Calculated properties

reaction Si(CH3)(OC(CH3)(CHC(CH3)(O)))* → acac* + SiCH3* on Mo(110), acac: acetylacetonate by harmonic transition-state theory on rev-vdW-DF2 (remark: this method missed its lab check on barriers) -> log10(k_f/s⁻¹) at 200 °C 12.6, log10(k_f/s⁻¹) at 300 °C 12.6, log10(k_f/s⁻¹) at 400 °C 12.7, log10 of the reverse rate constant in s⁻¹ at 300 °C, per site at unit coverages 5.2
the reaction Ru(C6H6)(chd)* → Ru(cyclo[CH2CHCHCHCHCH])(C6H6)* + H* on Ru(0001) precovered with 7.5 H per nm², 1.59 nm² cell, chd: 1,3-cyclohexadiene by harmonic transition-state theory on optB88-vdW//rev-vdW-DF2 (remark: the same calculation in rev-vdW-DF2 missed its lab check on clean surfaces' barriers; may be too fast, as any rise to the separated fragments isn't counted) -> log10(k_f/s⁻¹) at 200 °C 2.2, log10(k_f/s⁻¹) at 300 °C 4.0, log10(k_f/s⁻¹) at 400 °C 5.4